Simulation summary

| formula | case | method | remark | per-cell infrared absorption intensity for light polarized normal to the surface [km/mol] |
|---|---|---|---|---|
| α-cristobalite SiO2(101) with a single-silanol density of 4.9 nm⁻² | band of the torsion of OH bonded to Si (one mode per cell) at the reacting site before the step Hf-O-H* + ZnEt2 → Hf-O-ZnEt* + C2H6 (earlier: HfCl4 binds at O-H and loses Cl as HCl, then H2O replaces the grafted group's Cl with OH, releasing HCl (three times)), 1.6 nm² cell | rev-vdW-DF2 | not checked against measurements | 24 |